Computed values

hydrogen at an interstitial site near the junction of orthorhombic-phase HfO₂(100) and amorphous Al₂O₃, amorphous Al₂O₃ layer, 0.2 Å away from interface 1, bonded to 1 oxygen when the charge is +1 and to 2 aluminum when it is -1 by HSE (remark: one site in one model; a metastable level; the H stays a proton, with its electrons on the stack's own atoms; this method missed its lab check) → optical charge transition level from 0 to +1 with respect to the VBM of orthorhombic-phase HfO₂, positive upward 3.98 eV, E_rel (q: 0 → +1, after the vertical transition) 1.44 eV, total mass-weighted displacement, +1/0 4.2 amu^½ Å